Computed values

B3LYP predicts that carbon on the oxygen site (site 2 of 4) in mcbirneyite (V₂Cu₃O₈) (substituted fraction x = 1/16) has a calculated energy of the lowest unoccupied state relative to the highest occupied state of 1.776 eV, a net spin magnetic moment per cell of 4 μ_B and a max. atomic spin moment m_s of 0.737 μ_B.
GGA-PBEsol gives zinc on the mercury site in stannite-type HgCu₂SiTe₄ (substituted fraction x = 1/5) a calculated energy of the lowest unoccupied state relative to the highest occupied state of 0.086 eV.
optB88-vdW predicts that monoclinic strontium iridium oxide Sr₃IrO₆ in P2₁/c (remark: not the ground state) has a calculated energy of the lowest unoccupied state relative to the highest occupied state of 0.000 eV.
LDA+U predicts that rhombohedral GeAs₂Te₄ in R3̄m has a calculated energy of the lowest unoccupied state relative to the highest occupied state of 0.200 eV.
MGGAC predicts that lead on the aluminum site in tetragonal AlIn₂PSb₂ in I4̄m2 (substituted fraction x = 1/5) has a calculated energy of the lowest unoccupied state relative to the highest occupied state of 0.000 eV.
HSE gives gallium on the silicon site in orthorhombic titanium palladium silicide TiPdSi in Pnma (substituted fraction x = 1/16) a calculated energy of the lowest unoccupied state relative to the highest occupied state of 0.000 eV.
HSE predicts that rhenium on the lithium site in LiNbO3-type TaLiO₃ (substituted fraction x = 1/8) has a calculated energy of the lowest unoccupied state relative to the highest occupied state of 2.449 eV.
HSE gives a neutral In vacancy (next to 2 N) in In4NAs3 in P-4m2 (32-atom cell) (remark: doubtful: the moment doesn't fit the electron count, so bands are partly filled on this k-mesh) a calculated energy of the lowest unoccupied state relative to the highest occupied state of 0.000 eV, a net spin magnetic moment per cell of 2 μ_B and a max. atomic spin moment m_s of 0.809 μ_B.
PBE0 gives a neutral Sb interstitial in LaPtSbO6 in P312 (54-atom cell) a calculated energy of the lowest unoccupied state relative to the highest occupied state of 2.071 eV, a net spin magnetic moment per cell of 1 μ_B and a max. atomic spin moment m_s of 0.252 μ_B.
DD-RSH-CAM predicts that the neutral rubidium vacancy (7-fold site) in triclinic rubidium rhodium fluoride Rb₃RhF₆ in P1̄ (supercell of 30 atoms) has a calculated energy of the lowest unoccupied state relative to the highest occupied state of 4.405 eV, a net spin magnetic moment per cell of 1 μ_B and a max. atomic spin moment m_s of 0.825 μ_B.
r2SCANh gives chromium on the silver site in stannite SnZnAg₂S₄ (25% Cr-doped) (remark: doubtful: the moment doesn't fit the electron count, so bands are partly filled on this k-mesh) a calculated energy of the lowest unoccupied state relative to the highest occupied state of 0.000 eV, a net spin magnetic moment per cell of 4.75 μ_B and a max. atomic spin moment m_s of 4.050 μ_B.
GGA-PBEsol predicts that oxygen on the nitrogen site (site 3 of 4) in hexagonal tantalum niobium nitride Ta₄Nb₃N₇ in P6̄m2 (3.57% O-doped) has a calculated energy of the lowest unoccupied state relative to the highest occupied state of 0.000 eV.
HSE06+SOC gives the neutral iodine vacancy (site 2 of 2) in monoclinic SnI₂O₆F₂ in P2₁ (supercell of 44 atoms) a calculated energy of the lowest unoccupied state relative to the highest occupied state of 3.221 eV, a net spin magnetic moment per cell of 1 μ_B, a max. atomic spin moment m_s of 0.396 μ_B and a magnitude of the largest atomic orbital magnetic moment of 0.001 μ_B.
GGA-PBEsol predicts that a neutral indium self-interstitial in orthorhombic In₆P₂AsSb₃ in Pmm2 (supercell of 24 atoms) has a calculated energy of the lowest unoccupied state relative to the highest occupied state of 0.000 eV.
DD-RSH-CAM gives gallium on the zinc site in hexagonal sodium zinc phosphide NaZnP in P6₃/mmc (substituted fraction x = 1/8) a calculated energy of the lowest unoccupied state relative to the highest occupied state of 0.000 eV.
HSE gives the neutral silver vacancy in orthorhombic yttrium silver sulfide YAgS₂ in Pnma (supercell of 32 atoms) (remark: doubtful: a missing or small moment may come from starting with too little spin, or none) a calculated energy of the lowest unoccupied state relative to the highest occupied state of 0.000 eV.
N12 predicts that the neutral barium vacancy in cubic barium strontium silicide BaSrSi in F4̄3m (supercell of 24 atoms) has a calculated energy of the lowest unoccupied state relative to the highest occupied state of 0.000 eV.
LDA gives Ge substituting for O in rutile SnO2 in P42/mnm (25% Ge) a calculated energy of the lowest unoccupied state relative to the highest occupied state of 0.000 eV.
GGA-PBEsol predicts that the indium antimonide InSb has a calculated energy of the lowest unoccupied state relative to the highest occupied state of 0.000 eV.
r2SCANh gives As substituting for P in CoPO4 in Pnma (25% As) (remark: not the ground state) a calculated energy of the lowest unoccupied state relative to the highest occupied state of 0.000 eV, a net spin magnetic moment per cell of 14 μ_B and a max. atomic spin moment m_s of 3.170 μ_B.
HSE gives the neutral phosphorus vacancy (site 3 of 6) in monoclinic Ga₇InP₆Sb₂ in Pm (supercell of 32 atoms) a calculated energy of the lowest unoccupied state relative to the highest occupied state of 0.000 eV.
HSE gives germanium on the aluminum site in tetragonal silver copper aluminum sulfide AgCuAl₂S₄ in I4̄2m (substituted fraction x = 1/8) a calculated energy of the lowest unoccupied state relative to the highest occupied state of 0.000 eV.
r²SCAN gives zinc on the gallium site (site 3 of 4) in orthorhombic ordered GaAs₀.₅Sb₀.₅ in Pmn2₁ (substituted fraction x = 1/16) a calculated energy of the lowest unoccupied state relative to the highest occupied state of 0.000 eV.
HSE predicts that antimony on the tellurium site (site 2 of 4) in monoclinic Cu₆BaSeTe₆ in P2 (substituted fraction x = 1/12) has a calculated energy of the lowest unoccupied state relative to the highest occupied state of 0.000 eV.